Calculated properties

tetragonal Pt₅Hf₃ (space group P4/mmm, #123)
functional: r²SCAN
states at the Fermi level per eV per atom of its element (Hf 5d): 0.45
states at the Fermi level per eV per atom of its element (Pt 5d): 0.15

CaGa2Si2 (space group P-3m1)
functional: r²SCAN
mean Bader charge (Ca): 1.39 e
mean Bader charge (Ga): 0.23 e
mean Bader charge (Si): -0.93 e